Computed values

1. Cu3V (P6_3/mmc): PET-OMat-S (machine-learned potential) (remark: not the ground state; without LO-TO splitting) highest phonon wavenumber at q = 0 (without LO–TO splitting) 252 cm^-1
2. Cu4Pt5Rh (P4/mmm): PET-OMat-S (machine-learned potential) (remark: without LO-TO splitting) highest phonon wavenumber at q = 0 (without LO–TO splitting) 219 cm^-1
3. B3AlSb4 (Amm2): PBEsol (remark: without LO-TO splitting) highest phonon wavenumber at q = 0 (without LO–TO splitting) 576 cm^-1
4. InAg2Sb (P4/mmm): PET-OMAD-S (machine-learned potential) (remark: without LO-TO splitting) highest phonon wavenumber at q = 0 (without LO–TO splitting) 143 cm^-1
5. MnNi5 (C2/m): MACE-MPA-0 (machine-learned potential) (remark: without LO-TO splitting) highest phonon wavenumber at q = 0 (without LO–TO splitting) 262 cm^-1
6. Au7Pt (I4/mmm): PBEsol (remark: without LO-TO splitting) highest phonon wavenumber at q = 0 (without LO–TO splitting) 160 cm^-1
7. KMg4Bi3 (R-3m): MACE-MPA-0 (machine-learned potential) (remark: without LO-TO splitting) highest phonon wavenumber at q = 0 (without LO–TO splitting) 245 cm^-1
8. CuPb4Se2Te3 (I4mm): PET-OMat-S (machine-learned potential) (remark: without LO-TO splitting) highest phonon wavenumber at q = 0 (without LO–TO splitting) 145 cm^-1
9. Zn2UP2O10 (C2/m): r2SCAN (remark: without LO-TO splitting) highest phonon wavenumber at q = 0 (without LO–TO splitting) 1103 cm^-1
10. Mo2LaSiGeC (P4mm): PBEsol (remark: without LO-TO splitting) highest phonon wavenumber at q = 0 (without LO–TO splitting) 538 cm^-1
11. Ag2CuPS4 (I-42m): MACE-MPA-0 (machine-learned potential) (remark: without LO-TO splitting) highest phonon wavenumber at q = 0 (without LO–TO splitting) 434 cm^-1
12. Sc6SiTe4S (C2/m): PBEsol (remark: without LO-TO splitting) highest phonon wavenumber at q = 0 (without LO–TO splitting) 387 cm^-1